DFT results

Q: What does HSE12s give for Sn-site Bi (6-fold site) in Sn6V6Y [P6/mmm] (on 1 of 18 sublattice sites)?
A: The density of states within about 0.4 eV of the Fermi energy is 0.414 states/eV per atom.